Computed values

| crystal | system | theory | remark | result |
|---|---|---|---|---|
| a-HfO₂/O-Ru(C₆H₆)(chd·H)* with 6.7 OH nm⁻², formed via O-H* + Ru(C₆H₆)(chd) → O-Ru(C₆H₆)(chd·H)* | H2 adsorbed, 1.19 nm² cell | optB88-vdW//r2SCAN+rVV10 | not checked against measurements; one patch of a glass that a learned potential made | molecular ΔE_ads (negative for binding) -0.16 eV |
| clean (0001) facet of Ru | reaction CoCp2 → C10H9Co* + H* (by C-H scission; CoCp2 = bis(cyclopentadienyl)cobalt) at a full inhibitor layer of (dimethylamino)trimethylsilane (bound by SiMe3(NMe2) → SiC5H14N* + ½ H2; 1.9 per nm²), less one molecule per cell,, 1.57 nm² cell | r2SCAN+rVV10 | not checked against measurements; an unconfirmed saddle | ΔE‡ relative to the separated reactants -1.27 eV; reaction barrier from the adsorbed state 0.38 eV; ΔE‡ shift of the TS level by the inhibitor (inhibited − uninhibited, best site on each) 0.35 eV |
| clean (110) facet of W | H2 adsorbed on a full inhibitor layer of benzenethiol (bound by PhSH → C6H5S* + ½ H2; 2.0 per nm²), 1.48 nm² cell | transition-state theory on r2SCAN+rVV10 | this method missed its lab check on layers' densities and losses | log10 of the frequency factor for molecular desorption in s⁻¹ at 250 °C 12.4; log10 of the rate coefficient for molecular desorption in s⁻¹ at 150 °C 12.7; log10 of the rate coefficient for molecular desorption in s⁻¹ at 250 °C 12.6; log10 of the rate coefficient for molecular desorption in s⁻¹ at 350 °C 12.6; log10 of the rate coefficient for molecular desorption in s⁻¹ at 450 °C 12.5 |
| clean TiN(100) | reaction Si2Cl6 → Si(SiCl3)Cl2* + Cl* at a full inhibitor layer of butanethiol (bound by BuSH → C4H9S* + ½ H2; 5.6 per nm²), 1.78 nm² cell | optB88-vdW//r2SCAN+rVV10 | not checked against measurements; from a constrained structure, not a true saddle; the reference layer relaxed to a lower form | ΔE‡ relative to the separated reactants 3.03 eV; reaction barrier from the adsorbed state 3.57 eV; ΔE‡ shift of the TS level by the inhibitor (inhibited − uninhibited, best site on each) 5.89 eV |
| alpha-cristobalite SiO₂(101) with 4.9 surface hydroxyls per nm² present as single silanols | HfCl4 adsorbed on a full inhibitor layer of (dimethylamino)trimethylsilane (bound by SiMe3(NMe2) + H* → SiC3H9* + C2H7N; 2.5 per nm²), less one molecule per cell,, 1.63 nm² cell, gas at 10 Pa | transition-state theory on rev-vdW-DF2//r2SCAN+rVV10 | not checked against measurements; with estimated vibrations | base-10 logarithm of the equilibrium fractional coverage of the intact adsorbate at 250 °C, without reactions -5.3 |
| amorphous TiO2 with 4.1 OH per nm², carrying the product of O-H* + Mo(PhEt)2 → O-Mo(PhEt)(PhEt·H)* | reaction Mo(PhEt)(PhEt·H)* + H2 → MoH(PhEt)(PhEt·H)* + H* (with that H on an atom that held the fragment), 1.46 nm² cell, gas at 10 Pa | transition-state theory on rev-vdW-DF2//r2SCAN+rVV10 | not checked against measurements; a lower path may exist; one patch of a glass that a learned potential made; the precursor's own reaction is doubtful; with estimated vibrations | decadic logarithm of the rate coefficient in s⁻¹ for reaction out of the adsorbed state at 250 °C -1.8 |
| clean (110) facet of Cu | reaction MoCl5 → MoCl4* + Cl* at a full inhibitor layer of butanethiol (bound by BuSH → C4H9S* + ½ H2; 5.6 per nm²), less one molecule per cell,, 1.08 nm² cell, gas at 10 Pa | transition-state theory on rev-vdW-DF2//r2SCAN+rVV10 | not checked against measurements; from a constrained structure, not a true saddle; the inhibitors move aside, over an unknown barrier; the top may be a constrained point on the way into the layer; with estimated vibrations | log10 of the rate constant of the reverse reaction in s⁻¹ at 400 °C 1.6; log10 of the fraction of impinging molecules that react at 400 °C -1.3 |
| clean CoSi₂(111) terminated by a Si-Co-Si trilayer | reaction Hf(NMe2)4 → C8H23HfN4* + H* (by C-H scission; Hf(NMe2)4 = tetrakis(dimethylamido)hafnium) at a full inhibitor layer of butanethiol (bound by BuSH → C4H9S* + H*; 3.6 per nm²), less one molecule per cell,, 1.10 nm² cell, gas at 10 Pa | transition-state theory on rev-vdW-DF2//r2SCAN+rVV10 | not checked against measurements; with estimated vibrations | activation energy of the reaction from the adsorbed state, from the local Arrhenius slope at 250 °C 1.37 eV; decadic logarithm of the rate coefficient in s⁻¹ for reaction out of the adsorbed state at 250 °C -6.8; log10 of the fraction of impinging molecules that react at 250 °C -17.4 |
| amorphous Al₂O₃ film surface with an areal OH density of 7.2/nm² | reaction O-H* + ZnEt2 → O-ZnEt* + C2H6 (ZnEt2 = diethylzinc) at a full inhibitor layer of (dimethylamino)trimethylsilane (bound by SiMe3(NMe2) + H* → SiC3H9* + C2H7N; 2.7 per nm²), less one molecule per cell,, 1.11 nm² cell | r2SCAN+rVV10 | not checked against measurements; one patch of a glass that a learned potential made; the slab has a lower form | ΔE‡ relative to the separated reactants -0.79 eV; reaction barrier from the adsorbed state 0.43 eV; ΔE‡ shift of the TS level by the inhibitor (inhibited − uninhibited, best site on each) -0.08 eV; ΔE_rxn (separated reactants → adsorbed products) -2.59 eV; overall reaction energy, separated reactants to separated products -2.18 eV |
| (2×1) oxygen-covered Mo(110) surface (½ ML in threefold sites) | reaction RuCp2 → Ru(C5H5)* + C5H5* (RuCp2 = bis(cyclopentadienyl)ruthenium), 1.12 nm² cell, gas at 10 Pa | transition-state theory on r2SCAN+rVV10 | this method missed its lab check on sticking probabilities; a higher saddle may lie on the way; with estimated vibrations | log₁₀ of the Arrhenius prefactor for the surface reaction starting from the adsorbed state, in s⁻¹, at 250 °C 12.4; decadic logarithm of the rate coefficient in s⁻¹ for reaction out of the adsorbed state at 250 °C 1.9 |
| Si₀.₅Ge₀.₅(100) terminated with OH on the Si atom and H on the Ge atom of every dimer, on alternate sides of the row | reaction O-H* + MoOCl4 → O-MoOCl3* + HCl, 1.22 nm² cell, gas at 10 Pa | transition-state theory on r2SCAN+rVV10 | this method missed its lab check on sticking probabilities; one random arrangement of the alloy | log10 of the rate constant of the reverse reaction in s⁻¹ at 250 °C 11.2; log10 of the fraction of impinging molecules that react at 250 °C 0.0 |
| native oxide of Co metal (wurtzite CoO(0001) model, 5.7 bridging OH groups per nm²) | reaction O-H* + Mo(NtBu)2(NMe2)2 → O-Mo(NtBu)2(NMe2)* + HNMe2 (Mo(NtBu)2(NMe2)2 = bis(tert-butylimido)bis(dimethylamido)molybdenum), 1.40 nm² cell | optB88-vdW//r2SCAN+rVV10 | r2SCAN+rVV10 missed its lab check on barriers; this method nearly closes the oxide's gap | reaction barrier from the adsorbed state 0.23 eV; ΔE‡ relative to the separated reactants -1.58 eV |